RbPb2PBr2 [P-6m2, hexagonal] by GGA-PBE (remark: without LO-TO splitting) -> highest Γ-point phonon frequency 200 cm⁻¹
cristobalite-type boron arsenate by GGA-PBEsol (remark: without LO-TO splitting) -> highest Γ-point phonon frequency 941 cm⁻¹
HfSnS4 [P-3m1, trigonal], +0.8% biaxial strain parallel to (0001) by PBE+D3(BJ) (remark: without LO-TO splitting) -> highest Γ-point phonon frequency 350 cm⁻¹
Zn2AsBr [R3m, rhombohedral] by LDA (remark: without LO-TO splitting) -> highest Γ-point phonon frequency 269 cm⁻¹